{"compound": "the reaction Ru(acac)3* → Ru(CH3C(O)CC(CH3)O)(acac)2* + H* on Al-terminated RuAl(100) precovered with 22.3 Ru per nm²", "system": "1.61 nm² cell, acac: acetylacetonate", "method": "rev-vdW-DF2", "remark": "the search may have missed a lower arrangement of the layer", "C-H distance in the transition state (breaking bond) [Å]": 1.54, "magnitude of the transition state's imaginary frequency (rigid slab) [cm-1]": 1023, "net Bader charge on the adsorbate in the transition state [e]": -1.67, "zero-point correction to the forward barrier [eV]": -0.22}
{"compound": "hydroxylated (101) face of α-cristobalite SiO2 with 4.9 OH nm⁻² present as single silanols", "system": "band of the bend of OH bonded to Hf and Si (one mode per cell) at the reacting site after the step In-O-H* + HfCl4 → In-O-HfCl3* + HCl (earlier: InMe3 binds at O-H and loses Me as CH4, then H2O replaces the grafted group's Me with OH, releasing CH4 (twice)), 1.6 nm² surface cell", "method": "PBEsol", "remark": "not checked against measurements; another conformer than in r2SCAN+rVV10; the product may have lower forms", "infrared intensity (per cell, field normal to the surface) [km/mol]": 65}
{"compound": "rutile (titanium dioxide)", "system": "molybdenum atom occupying a titanium lattice site, net spin moment: 1 μB for charge +1, 2 μB for charge 0", "method": "DD-r2SCAN", "remark": "depends on the cell's size", "transition level above valence band (+1/0) [eV]": 2.52, "transition level below conduction band (+1/0) [eV]": 0.96}
{"compound": "monoclinic InGaZnO4 (IGZO)", "space_group": "P2/m, No. 10", "system": "vacancy–hydrogen complex (V_In–H_i), with an ordered cation distribution, In sublattice site surrounded by 6 O at 2.19 Å on average, net spin moment 1 μB when the charge is -1 and 0 μB when it is -2", "method": "r²SCAN", "remark": "this method missed its lab check", "transition level above valence band (-1/-2) [eV]": 0.46, "transition level below conduction band (-1/-2) [eV]": 1.33}
{"compound": "amorphous indium gallium zinc oxide with an atomic ratio of In:Ga:Zn = 2:1:3", "system": "O atom (neighbours Zn at 2.01 Å (which has 4 O), In at 2.19 Å (6 O), In at 2.21 Å (6 O), In at 2.23 Å (6 O)), defect-free, melt-quenched sample 1, broadened by 1 eV, energy scale aligned to the experimental peak of ZnO", "method": "r2SCAN with a full core hole", "remark": "not checked against measurements; a learned potential made the glass", "peak cross-section of the O K-edge absorption (1st of 3 peaks) [Mb]": 1.06, "peak cross-section of the O K-edge absorption (2nd of 3 peaks) [Mb]": 0.93, "peak cross-section of the O K-edge absorption (3rd of 3 peaks) [Mb]": 0.77}
{"compound": "Cu(111) (clean surface)", "system": "C atom (bonded to 3 H and O; one of 4 alike) of intact adsorbed Si(OMe)4, surface coverage 1.14 nm⁻²", "method": "RPBE ΔSCF on r2SCAN+rVV10 geometries", "remark": "not checked against measurements; the hole is probably overscreened in this small cell", "core-level C 1s binding-energy shift (relative to C bonded to 3 H and O in gaseous Si(OMe)4, after adding the adsorbate-free surface's work function) [eV]": -0.56}
{"compound": "Ag_Mo in free-standing monolayer 2H-MoSe2", "method": "HSE06", "most stable charge with Fermi level in mid gap [e]": 0.00, "highest stable charge [e]": 1, "lowest stable charge [e]": -1}
{"compound": "Ru(0001) (clean surface)", "system": "B atom (bonded to 3 C, and to 3 Ru of the surface) of intact adsorbed BMe3, surface coverage 0.99 nm⁻²", "method": "r2SCAN on r2SCAN+rVV10 geometries", "Bader charge of B (ground state) [e]": 1.69, "Bader charge of B (with the core hole, counting its charge) [e]": -0.06, "adsorbate's gain of Bader electrons with the core hole (which overstates the charge transfer)": 0.91}
{"compound": "hexagonal lanthanum oxide", "space_group": "P-3m1, No. 164", "system": "hafnium–nitrogen complex (Hf_La–N_O), charge +1, spin 1/2, on the O site with 6 La at a mean 2.73 Å, about C1 symmetry, nucleus: N with 1 Hf at 2.32 Å, 1 O at 2.63 Å and 5 La at 2.65 to 3.28 Å, part of the defect and with the most spin", "method": "DD-PBE0 on HSE06 geometries", "remark": "this charge is never the stable one", "isotropic ¹⁴N hyperfine coupling a [MHz]": 16.4, "axial ¹⁴N hyperfine coupling b (A∥ = a + 2b) [MHz]": 35.6, "quadrupole coupling eQVzz/h of ¹⁴N [MHz]": 5.66, "net spin on the atom (in its Voronoi cell) [electrons]": 0.848}
{"compound": "Mn/Al(100), single adatom at a close-packed step", "method": "transition-state theory on PBEsol with r2SCAN+rVV10's prefactor", "remark": "the same calculation in r2SCAN+rVV10 missed its lab check on barriers; the adatom is metastable, as it's lower once it enters or rearranges the surface", "rate per path of descending the step by a hop (25 °C) [s⁻¹]": 1.1e-09, "rate per path of descending the step by a hop (100 °C) [s⁻¹]": 2.5e-05, "rate per path of descending the step by a hop (250 °C) [s⁻¹]": 2.4, "rate per path of descending the step by a hop (400 °C) [s⁻¹]": 1400}
{"compound": "wurtzite gallium nitride", "system": "scandium–nitrogen complex (Sc_Ga–N_i), net spin moment: 1 μB for charge 0, 0 μB for charge -1", "method": "DD-r2SCAN", "remark": "such values missed their lab check", "emission width at 0 K (hole capture at charge -1) [eV]": 0.42}
{"compound": "α-alumina", "space_group": "R-3c, No. 167", "system": "carbon–yttrium complex (C_O–Y_Al), charge +1, spin 1/2, about C1 symmetry, nucleus: Al with 5 O at 1.84 to 1.99 Å and 1 C at 1.98 Å, 1.98 Å from the atom with the most spin", "method": "PBEsol on HSE06 geometries", "remark": "a lower, rearranged state exists; the isotropic part lacks core polarization", "isotropic ²⁷Al hyperfine coupling a [MHz]": -29.3, "axial ²⁷Al hyperfine coupling b (A∥ = a + 2b) [MHz]": 0.61}